First-principles data

Within DD-RSH-CAM, B at an interstitial site in InN is found to have a nearest-neighbour distance dNN of B (neighbour: N), charge +3 of 1.50 Å.
Within HSE06, an As–F defect pair (As_{Si}–F_{O}) in alpha-quartz O2Si (charge +1, spin 1/2, about C1 symmetry, nucleus: O with 2 Si at 1.64 Å, 2.59 Å from the atom with the most spin) (remark: this charge is never the stable one) is found to have a ¹⁷O A-tensor eigenvalue of smallest magnitude of -63.5 MHz, a ¹⁷O principal hyperfine coupling constant (middle by magnitude) of -63.7 MHz, an oxygen-17 hyperfine interaction tensor eigenvalue farthest from zero of -117 MHz and a core-polarization contribution to the ¹⁷O isotropic hyperfine coupling constant of 13.5 MHz.
Within r2SCAN, monoclinic P21/c ZrO2 with 6.25% cation-site Sc doping and 1.56% of O sites vacant for charge compensation (clamped to the polar phase's (001) plane at -2% biaxial strain, in its own lowest orientation, one quasi-random Zr30Sc2O63 cell) (remark: not checked against measurements) is found to have an orientationally averaged static dielectric constant, clamped cell of 18.7, a static ε^S33 in the film frame, long axis along the normal and twofold axis in the plane of 16.2, an orientationally averaged ε∞ of 4.83, a minimum principal value of the static relative permittivity tensor at fixed strain of 16.0, a second-largest principal static permittivity at constant strain of 19.9 and a maximum principal static dielectric constant, strain-clamped of 20.4.
The etch step (*N)SiF3 + HF(g) + NH3(g) → *NH + NH3(g) + SiF4(g) (HF breaking the last Si-N back bond, with NH3 as the proton's relay; once the site has reacted with 2 HF) on (0001) surface of β-Si3N4 terminated by OH (6.0 nm⁻²) and NH (6.0 nm⁻²) (1.50 nm² cell) was studied in HSE06-D3(BJ)//r²SCAN+rVV10 with a ωB97M-V cluster correction (remark: r2SCAN+rVV10 missed its lab check on barriers; a lower adsorbed state, with the proton already passed, may exist; a proton is already shared or passed in the adsorbed state; the surface is metastable, as it has a lower form), where its activation energy Ea with respect to the adsorbed reactant state equals 1.28 eV.
Within rev-vdW-DF2, the transition state for diffusion of N into the Al-terminated θ-CuAl2(001) surface (1.4 N atoms/nm², between its most stable site on the surface and that up to 2.15 Å deep) is found to have a N vib. freq. (fixed host, lower of 2 modes ⊥ to path) of 464 1/cm and a N vib. freq. (fixed host, higher of 2 modes ⊥ to path) of 637 1/cm.
Within r2SCAN, ZnO (wurtzite), Sr content 16.7% of cation sites (stress-free, one quasi-random Zn40Sr8O48 cell, lowest unconstrained path found for polarization reversal in 48 formula units) (remark: not checked against measurements) is found to have an energy barrier to polarisation reversal, ΔEb of 35.6 meV per formula unit.
Within r²SCAN+rVV10, polar orthorhombic (Pca21) HfO2 with Ce on 3.12% of the cation sites (stress-free, one quasi-random Hf31CeO64 cell, single domain, axis 1 the long one and 3 along the polarization as counted from fluorite) is found to have a piezoelectric tensor component e33 at fixed internal coordinates of 0.63 C/m2, an ionic contribution to the piezoelectric coefficient e33 of -2.08 C/m2 and a clamped-ion elastic constant C33 of 450 GPa.
Substitutional La on the Hf site in monoclinic HfO2 (in its lowest form at each charge) was studied in HSE06 (remark: the supercell may bias an open shell's anisotropy; not checked against measurements), where its dE_f/dε for biaxial strain in the (001) plane, tension positive, q = 0 equals -232 meV/% and its strain derivative of the defect formation energy under uniaxial tension along [100], charge state 0 equals -49 meV/%.
Within rev-vdW-DF2, AlBrI adsorbed on the Al-terminated Al3Ta(110) surface is found to have a net atoms-in-molecules (AIM) charge of the adsorbate of -0.43 e, a ΔΦ (after minus before adsorption) at one adsorbate per 1.4 nm² of 0.17 eV and a highest harmonic vibrational frequency of the adsorbate of 351 1/cm.
Within RPBE//r²SCAN+rVV10, the reaction C2H2(g) → C2H2* (addition to dangling bonds; one C atom bonds to each site) at neighbouring atoms of two dimers in one row (bare Ge and bare Ge) on 2×1 reconstruction of the clean Si(001) surface (2.36 nm² cell) (remark: not checked against measurements; a state with two lone dangling bonds may have a lower, spin-polarized form) is found to have an E_rxn (product vs. separated reactants) of -1.09 eV.
A Ga atom (neighbours O at 1.79, 1.84 and 1.86 Å; H at 1.65 Å; nearest metal Zn at 2.98 Å; 1.65 Å from the defect) at an O vacancy holding one H (charge +1; as H on metal; the missing O was bonded to 2 Ga and 1 Zn; nearest metals Ga at 1.8 Å, Zn at 1.9 Å, Zn at 2.5 Å, Ga at 3.2 Å and Zn at 3.6 Å) in amorphous ternary oxide containing gallium and zinc in a mole ratio of 1 to 2 was studied in HSE06 on r²SCAN geometries (remark: such values missed their lab check; a learned potential made the glass; includes a lasting rearrangement of the glass), where its C_Q (e²qQ/h) of ⁷¹Ga equals -9.2 MHz and its electric field gradient asymmetry parameter equals 0.88.
An S atom (in CH3S; bonded to C, and to 3 Mo of the surface) of reacted MeSH (split into CH3S (on Mo) and H (on Mo)) on Mo(110) (clean surface) (coverage 0.89 per nm²) was studied in PBEsol ΔSCF on r²SCAN+rVV10 geometries (remark: not checked against measurements; other products may be lower), where its core-level S 2p3/2 binding-energy shift (relative to S bonded to H and C in gaseous MeSH, after adding the adsorbate-free surface's work function) equals -1.81 eV.
the aqueous cleavage of the Ge-Si bond of GeF3-SiH3 (a cluster model of SiGe) by F⁻ (3 further explicit waters, etchant at 1 mol/L, an alternative to the lowest path found, associative path) was studied in ωB97M-V/C-PCM//B3LYP-D4 (remark: this method missed its lab check; rough, as a constrained structure stands in for a saddle; ωB97M-V's barriers for Ge and SiGe are far above those from measured etch rates), where its Gibbs free energy barrier at 25 °C (largest rise from the reactants or any preceding minimum) equals 165.6 kJ/mol.
Within ωB97M-V//ωB97X-D3(BJ), gaseous NiBr2 (name: nickel dibromide) is found to have a proportion of Ni 3d character in the extra electron's orbital in the optimised anion structure of 88 %, a proportion of Br 4p character in the extra electron's orbital in the optimised anion structure of 12 % and a √⟨r²⟩ of the excess-electron orbital at the anion's equilibrium structure of 1.2 Å.
Within LAK on r²SCAN geometries, an O atom (bonded to 3 In; to 4 In without the defect; 1.86 Å from the defect) at an O vacancy (charge +2; the missing O was bonded to 4 In; nearest metals In at 2.1 Å, In at 2.2 Å, In at 2.3 Å, In at 2.7 Å and In at 3.5 Å) in In2O3 in the amorphous state (remark: such values missed their lab check; a learned potential made the glass; the structure isn't a minimum in HSE06; includes a lasting rearrangement of the glass) is found to have a ¹⁷O quadrupolar coupling constant C_Q of 6.14 MHz.
Within RPBE-D3//r²SCAN+rVV10, C2H4 on the fully Si–H terminated Si(110) surface (coverage 0.80 per nm², intact) (remark: not checked against measurements; at best metastable, as a reacted form is lower in r2SCAN+rVV10) is found to have an adsorption energy E_ads (negative = exothermic) of -0.17 eV.